clean AlN(10-10) surface, surface N atom (bonded to 3 Al, and to B of the adsorbate; 0.1 Å above the adsorbate-free surface's top heavy atom) beside reacted BF3 (split into BF2 (on Al and N) and F (on Al)), adsorbed at an areal density of 1.08/nm²
functional: PBEsol ΔSCF on r2SCAN+rVV10 geometries
remark: its lab check passed, but had no case like this; other products may be lower
core-level N 1s binding energy (from the vacuum level of the adsorbate-free surface, calibrated to one measured line): 402.99 eV
core-level N 1s binding-energy shift (relative to the substrate's own line): 1.63 eV

beta-Si3N4 (0001) (clean surface), N atom (bonded to H, C and Si, and to Si of the surface; donating an H bond to N; N-C 1.56 Å, N-Si 1.93 Å, N-surface Si 1.86 Å) of intact adsorbed SiH2(NHtBu)2, adsorbed at an areal density of 0.67/nm²
functional: r2SCAN ΔSCF on r2SCAN+rVV10 geometries
remark: its lab check passed, but had no case like this; the surface is metastable, as it has a lower form; partly dissociated, with a bond stretched by over 18%; at best metastable, as a reacted form is lower
core-level N 1s binding energy (from the vacuum level of the adsorbate-free surface, calibrated to one measured line): 404.72 eV
core-level N 1s binding-energy shift (relative to the substrate's own line): 2.08 eV
initial-state part of the N 1s shift (relative to the substrate's own line): 1.85 eV
final-state (screening) part of the N 1s shift (relative to the substrate's own line): 0.23 eV

clean TiN(100) surface, surface N atom (bonded to 5 Ti, and to Al of the adsorbate; level with the adsorbate-free surface's top heavy atom) beside the adsorbed product of the step AlMe2Cl → AlMeCl* + Me*, adsorbed at an areal density of 0.86/nm²
functional: r2SCAN ΔSCF on r2SCAN+rVV10 geometries
remark: its lab check passed, but had no case like this; the program warned about the relaxation's electronic state; the product may have lower forms
core-level N 1s binding energy (from the Fermi level, calibrated to one measured line): 397.08 eV
core-level N 1s binding-energy shift (relative to the substrate's own line): -0.13 eV
initial-state part of the N 1s shift (relative to the substrate's own line): -0.16 eV
final-state (screening) part of the N 1s shift (relative to the substrate's own line): 0.03 eV

non-crystalline HfO2 layer over a non-crystalline In2O3 underlayer, added N atom (bonded to 1 O at 1.46 Å, 1 In at 2.08 Å and 2 Hf at 2.16 to 2.52 Å; 0.4 Å into the amorphous In2O3 from the interface) at an O vacancy with 2 N in place of 2 O beside it (charge +2; 0.6 Å into the amorphous In2O3 from the interface) in a stack
functional: PBEsol ΔSCF on HSE06 geometries
remark: atoms' shifts narrowly missed their lab check; one small model of the interface; includes a wider rearrangement of the stack
core-level N 1s binding energy (from the valence band maximum of amorphous In2O3, calibrated to one measured line): 396.78 eV

bare rutile TiO2(110), N atom (in C2H6N; bonded to 2 C, and to Ti of the surface) of reacted Hf(NMe2)4 (split into C6H18HfN3 (on O and Ti) and C2H6N (on Ti)), coverage 0.87 per nm²
functional: PBEsol ΔSCF on r2SCAN+rVV10 geometries
remark: its lab check passed, but had no case like this; other products may be lower
core-level N 1s binding energy (from the vacuum level of the adsorbate-free surface, calibrated to one measured line): 403.80 eV

bare cubic TaN(100), distorted, surface N atom (bonded to 4 Ta, and to Si of the adsorbate; 0.6 Å below the adsorbate-free surface's top heavy atom) beside reacted SiCl2 (split into ClSi (on N and Ta) and Cl (on Ta)), coverage 0.65 per nm²
functional: PBEsol ΔSCF on r2SCAN+rVV10 geometries
remark: its lab check passed, but had no case like this; the thin slab distorts; the surface is metastable, as it has a lower form; includes a rearrangement of the slab; the slab is probably too thin, so it may be 0.4 eV off; other products may be lower
core-level N 1s binding energy (from the Fermi level, calibrated to one measured line): 397.16 eV
core-level N 1s binding-energy shift (relative to the substrate's own line): -1.47 eV

bare InP(110), N atom (bonded to 2 C and Si, and to In of the surface) of intact adsorbed SiMe3(NMe2), coverage 0.68 per nm²
functional: HSE06 ΔSCF on r2SCAN+rVV10 geometries
remark: its lab check passed, but had no case like this
core-level N 1s binding energy (from the vacuum level of the adsorbate-free surface, calibrated to one measured line): 404.21 eV

TiN(001)–amorphous ZrO2–TiN(001) junction with O added at an areal density of 5.2 nm⁻², N atom (bonded to 5 Ti at 2.06 to 2.15 Å; 3.1 Å from the defect's centre; in the electrode's outer plane) at N on O's site (2.0 Å into the amorphous ZrO2 from the electrode's outer plane) in a stack
functional: LAK ΔSCF on r2SCAN geometries
remark: atoms' shifts narrowly missed their lab check; one small model of the interface
core-level N 1s binding energy (from the Fermi level, calibrated to one measured line): 396.27 eV
core-level N 1s binding-energy shift (relative to the mean line inside the electrode without the defect): -0.96 eV